DFT results

When vanadium at the indium position in hexagonal InN (charge state +2, free-carrier scattering neglected, defect concentration 1 × 10²⁰ cm⁻³, directionally averaged) is calculated with PBEsol (partly with r²SCAN force constants) + T-matrix and Boltzmann transport (remark: the same calculation in r2SCAN missed its lab check on dopants that give free carriers; the defect's scattering is probably a little low; the change in the bonds probably reaches beyond the atoms calculated; from a small supercell, whose images affect the defect strongly; the host's gap nearly or wholly closes in this functional), the relative reduction in κ_ph (300 K) is 50 % and the increase in thermal resistivity at room temperature is 9.0 m K/kW.

When the perfect dislocation of pure screw character in cubic GaAs [F-43m] (Burgers vector 1/2⟨110⟩, line along ⟨110⟩, core structure: glide set, reconstructed with a double period, dipole array with cores 20 Å apart) is calculated with r²SCAN (remark: not checked against measurements), the E_c at r_0 = b is 0.412 eV/Å, the line energy of the dislocation, sum of core energy and elastic strain energy is 0.800 eV/Å, the pre-logarithmic factor of the dislocation elastic energy is 0.358 eV/Å and the volume change per unit length of dislocation is 2.9 Å³/Å.

When an As vacancy with added H near the interface of Al2O3 on cation-terminated In0.5Ga0.5As(001) (4.9 Å beneath interface 1 in In0.5Ga0.5As, upper cation-terminated (001) In0.5Ga0.5As–Al2O3 interface) is calculated with HISS (remark: one site in one model; includes a wider rearrangement of the stack; not checked against measurements), the H binding energy at fixed charge state q = +1 (free-atom reference, positive = bound) is 2.15 eV, the H binding energy at fixed charge state q = 0 (free-atom reference, positive = bound) is 2.91 eV, the H binding energy E_b (free-atom reference, E_F at the In0.5Ga0.5As VBM, positive = bound) is 2.89 eV, the binding energy relative to an isolated H atom with the Fermi level at midgap of In0.5Ga0.5As (positive = bound) is 2.47 eV and the energy gain on capture of a neutral H atom from vacuum (Fermi level at the In0.5Ga0.5As conduction-band minimum, positive if exothermic) is 2.68 eV.

When an O atom (bonded to 1 In, 1 Ga and 1 Zn; 3.06 Å from the defect) at interstitial H (charge -1; as H on metal; nearest metals In at 1.8 Å, In at 1.9 Å, In at 2.8 Å, Ga at 3.1 Å and In at 3.5 Å) in In-Ga-Zn oxide (amorphous, 5:1:6 metal atomic ratio) is calculated with r²SCAN (remark: such values missed their lab check; a learned potential made the glass; usually not the lowest form at this charge; includes a lasting rearrangement of the glass), the ¹⁷O C_Q is 5.77 MHz and the asymmetry η_Q of the quadrupole coupling tensor is 0.45.